Simulation summary

amorphous Si3N4 with 4.3 NH2 and 4.3 NH per nm², reaction OctPO3H2 → C8H18O3P* + H* (by O-H scission, opening one of the surface's Si-N bonds; OctPO3H2 = octylphosphonic acid), 2.33 nm² cell, gas at 10 Pa by transition-state theory on ωB97M-V//r²SCAN+rVV10 (remark: r2SCAN+rVV10 missed its lab check on sticking probabilities; a higher saddle may lie on the way; its edge-sharing tetrahedra may be unusually reactive; one patch of a glass that a learned potential made; the slab has a lower form) -> log10 of the surface reaction rate constant relative to the adsorbed state, k in s⁻¹, T = 250 °C 12.4
α-cristobalite SiO2(101) surface with 4.9 Si-H groups per nm², reaction SiMe3(NMe2) → SiMe3* + NMe2* (opening one of the surface's Si-O bonds; SiMe3(NMe2) = (dimethylamino)trimethylsilane), A = 1.63 nm², P = 10 Pa by transition-state theory on optB88-vdW//r²SCAN+rVV10 (remark: r2SCAN+rVV10 missed its lab check on sticking probabilities; with estimated vibrations) -> log10 of the surface reaction rate constant relative to the adsorbed state, k in s⁻¹, T = 250 °C -8.1
amorphous Al2O3 with 7.2 OH per nm², reaction [C6H6N]* + GaMe3 → Me* + [C6H6N]GaMe2 (GaMe3 = trimethylgallium) at a full inhibitor layer of aniline (bound by aniline + OH* → C6H6N* + H2O; 4.5 per nm²), less one molecule per cell,, 1.11 nm² cell, gas at 10 Pa by transition-state theory on optB88-vdW//r²SCAN+rVV10 (remark: not checked against measurements; an unconfirmed saddle; one patch of a glass that a learned potential made; the slab has a lower form; with estimated vibrations) -> log10 of the surface reaction rate constant relative to the adsorbed state, k in s⁻¹, T = 250 °C -3.4